Calculations on sodium on the gallium site in wurtzite GaN (P6_3mc) (defect charge -1, Cs symmetry, near-C3v geometry) with HSE06 at r²SCAN's lattice yield a mean distance from Na to 4 N neighbours (for the defect's Na) of 2.207 Å.